| Crystal | Symmetry | System | Method | Remark | Result | lab value |
|---|---|---|---|---|---|---|
| InGa3N4 | P-4m2 | +2.4% biaxial strain in the (001) plane | GFN1-xTB (tight binding) | - | E(ε) − E(0) 6.346 meV per atom; mean in-plane normal stress in the tension-positive convention 2.977 GPa | - |
| Mn2BiCl | P-6m2 | - | RPBE | - | max. atomic spin moment m_s 4.284 Bohr magnetons | - |
| Na2PbSn | P63/mmc | - | PET-OMat-S (machine-learned potential) | without LO-TO splitting | highest-frequency Γ mode without LO–TO splitting 163 cm⁻¹ | - |
| Si2GeSn | P-4m2 | biaxially strained by +1.5% in the (001) plane | GFN1-xTB (tight binding) | - | mean atomic volume 25.2 Å³ per atom | - |
| β-divanadium nitride | - | - | PW91 | - | D(E) averaged from about 0.2 eV below to about 0.2 eV above E_F 0.541 states/eV per atom | - |
| TiCo2Al | P4/mmm | ε_biax = +3% in the (110) plane, all other strains zero | PBE | - | magnetic moment per atom 0.25 μB/atom | unstrained TiCo2Al (L2_1 Heusler, Fm-3m): saturation moment per atom = 0.185 μB |
| HgZnSTe | Pmm2 | - | Stillinger-Weber (force field) | without LO-TO splitting | highest-frequency Γ mode without LO–TO splitting 419 cm⁻¹ | - |
| Sn2HfTiO6 | I4mm | - | r2SCAN | doubtful | electron effective mass 1.68 m0 | - |
| Hf2TiMoSi4 | Pm | - | r2SCAN+rVV10 | doubtful: it includes the strain energy of another functional's geometry | heat of formation -0.66 eV per atom | - |
| InGa3B2Sb6 | P3m1 | - | optB88-vdW | - | heat of formation 0.21 eV per atom | - |
| GeSi3O8 | C2 | - | SCAN | - | electron effective mass 0.59 m0 | - |
| SnSi2 | Imma | - | PET-MAD-S 1.6 (machine-learned potential) | - | B_0 68 GPa | - |
| InAlO3 | R3c | +1.5% strain along the [1-100] axis, no transverse cell relaxation | HSE06@PBE | - | theoretical lowest direct bandgap 3.928 eV | - |
| GeSi3C4 | Cm | +4.5% shear, axes [001] and [010] | PET-MAD-S 1.6 (machine-learned potential) | - | E(ε) − E(0) 11.68 meV per atom; shear stress 7.848 GPa | - |
| Zr2SnSiO8 | I-4m2 | biaxially strained by -1% in the (001) plane | rigid-ion Morse (force field) | - | E(ε) − E(0) 3.587 meV per atom; mean in-plane normal stress in the tension-positive convention -4.790 GPa | - |
| Sc3GaAlN5 | I4mm | - | MACE-MPA-0+D3(BJ) (machine-learned potential) | - | lowest optical phonon frequency at Γ (imaginary shown as negative) 60.62 cm⁻¹ | - |